Calculated properties

1. Ca2PtRhSi2 in P21/m, No. 11, +1.5% biaxial strain in the (001) plane, other dimensions held: r2SCAN meta-GGA calculated bandgap 0.00 eV
2. C12H16CdN2O8 in C2/m, No. 12: r2SCAN0 calculated bandgap 5.88 eV
3. ZrCoGe in Pnma, No. 62: HISS calculated bandgap 0.00 eV
4. Hf2ZrSnS8 in P1, No. 1, at 0.5 GPa: r2SCAN+D3(BJ) calculated bandgap 0.91 eV